Computed values

According to HSE06, the H–Zr complex (H$_\text{i}$–Zr$_\text{Y}$) in bixbyite Y$_{2}$O$_{3}$ (charge -1, spin 1/2, on the Y site with 6 O at a mean 2.28 Å, about C1 symmetry, nucleus: Y with 6 O at 2.25 to 2.36 Å, 3.78 Å from the atom with the most spin) (remark: hardly checked against measurements for such a metal; the isotropic part lacks core polarization) has a ⁸⁹Y HFC principal value (smallest in magnitude) of -1.06 MHz, an intermediate-magnitude principal value of the ⁸⁹Y hyperfine tensor of -1.44 MHz and a largest-magnitude principal component of A(⁸⁹Y) of -5.38 MHz.